DFT results

Compound	Symmetry	System	Method	Remark	Result
oxygen vacancy (V_O) close to the interface of arsenic-terminated GaAs(001) with Al₂O₃	-	5.9 Å into the amorphous Al2O3 from interface 1, the upper As-terminated (001) face of GaAs against Al2O3, total charge +1, reaction: H in the O vacancy → the vacancy + H on a nearby anion	r²SCAN	one path at one site in one model; may include a change elsewhere in the stack; not checked against measurements	forward reaction barrier 2.68 eV
the product complex of the gas-phase protolysis Ti(CH3CH(CH3)O)4 + HCOOH → Ti(CH3CH(CH3)O)3(HCOO) + CH3CH(CH3)OH	-	singlet	ωB97X-D3(BJ)	-	d(H–O) for the bond formed by the reaction 1.00 Å; H–O Mayer BO (bond made in the reaction) 0.83
an antiparallel bilayer of H-WTe2 sliding from AbA BaB to AbA CbC stacking	-	sites lettered from the bottom, anions in capitals	rev-vdW-DF2	not checked against measurements; sensitive to the choice of valence shells	interlayer binding energy (BE) for the stacking sequence AbA BaB 24.02 meV/Å^2; interlayer sliding barrier starting from the AbA BaB configuration 50.98 meV per unit cell; interlayer slip barrier per unit area from the AbA BaB-stacked structure 4.722 meV/Å^2; energy barrier for sliding out of the AbA CbC configuration 2.04 meV per unit cell; peak interlayer shear stress on sliding from AbA BaB stacking 850 MPa
solid La(C9H15O2)3(bipy) (C9H15O2 has SMILES CC(C)C(=O)C=C([O-])C(C)C)	-	hypothetical P1̄ molecular crystal with 4 formula units in the primitive cell, packing taken from the Er analog	rev-vdW-DF2	-	density 1.313 g/cm³
solid Fe(C11H16N)2 (C11H16N has SMILES c1cc[c-](CN2CCCCC2)c1)	-	molecular crystal, space group P21/c, 2 formula units per primitive cell	rev-vdW-DF2	-	⟨Fe–C⟩ 2.042 Å; shortest intermolecular nitrogen–hydrogen contact distance 2.40 Å; shortest intermolecular carbon–hydrogen contact distance 2.66 Å; smallest intermolecular H–H separation 2.12 Å
amorphous Ga₂O₃ containing an O_i defect	-	-	HSE06 (relaxed in HSE06)	a learned potential made the glass; not checked against measurements, and a related check on crystals missed	σ of ε(0/-2) over sites 0.17 eV; σ of ε(-1/-2) over sites 0.25 eV; SD over sites of the (0/-2) CTL above the VBM 0.20 eV; SD over sites of the (-1/-2) CTL above the VBM 0.28 eV
clean In₂O₃(111) slab with the bixbyite structure	-	ligand transfer O* + SOF2 → O-SOF* + F*, which hands F to a top In atom (originally bonded to 5 O), simulation cell with a 1.78 nm² cross-section parallel to the surface	r²SCAN+rVV10	not checked against measurements; a halogen has also taken the site of a surface O	energy of reaction at the most stable site found, referenced to the separated reactants -2.35 eV
ordered ZnSe₀.₂₅S₀.₇₅	P4̄3m	Ge_S center, ordered alloy, chemical potentials referenced to the elemental phases	r²SCAN with HSE06 band edges	not checked against measurements	formation energy with the Fermi level at midgap 4.24 eV; equilibrium charge state for a mid-gap Fermi level 0.00 e
C substituting for Se beside an empty Se site in the other Se sublayer of an unsupported 2H-MoSe₂ monolayer	-	-	rev-vdW-DF2	such values missed their lab check	transition level ε(-2/-1) measured from the VBM 2.21 eV; transition level ε(-2/-1) measured down from the CBM -0.71 eV; vacuum-aligned ε(-1/-2) -3.33 eV
divanadium nitride	P3̄1m	interstitial molybdenum (Moᵢ) diffusion	PBEsol on r²SCAN geometries	not checked against measurements	barrier to migration parallel to the (001) plane 1.18 eV; E_m (3D) 1.43 eV; dissolution energy of Mo at the rate-limiting saddle point (reference: bulk molybdenum) 7.56 eV
vacuum-separated Hf₀.₅Zr₀.₅O₂ (110) slab containing 8 cation layers and constructed from the monoclinic structure (space group P21/c)	-	ordering: alternating Hf/Zr planes, surface substitution: O → 2 Cl, substitutions per face per cell: 1, cell area: 38 Å²	r²SCAN+rVV10	not checked against measurements	mean metal–ligand bond distance ⟨d⟩ in metal layer 1 numbered from the termination with the higher vacuum level 2.163 Å; mean metal–ligand bond distance ⟨d⟩ in metal layer 2 numbered from the termination with the higher vacuum level 2.153 Å; mean metal–ligand bond distance ⟨d⟩ in metal layer 3 numbered from the termination with the higher vacuum level 2.129 Å; mean metal–ligand bond distance ⟨d⟩ in metal layer 4 numbered from the termination with the higher vacuum level 2.133 Å; mean metal–ligand bond distance ⟨d⟩ in metal layer 5 numbered from the termination with the higher vacuum level 2.133 Å; mean metal–ligand bond distance ⟨d⟩ in metal layer 6 numbered from the termination with the higher vacuum level 2.129 Å
elementary step CH₃CH₂I* → CH₃CHI* + H* on Br-covered Mo(110) with 5.3 preadsorbed Br atoms per nm²	-	1.12 nm² of surface per periodic cell	optB88-vdW//rev-vdW-DF2	the same calculation in rev-vdW-DF2 missed its lab check on clean surfaces' barriers; an adsorbed state may be short-lived; the layer rearranges into a higher form than its reference, and a lower one may exist; the path may rise further; only an estimate, as no saddle converged; further bonds break past the saddle; the top lies below the separated reactants or products	transition-state energy relative to the separately adsorbed products -1.86 eV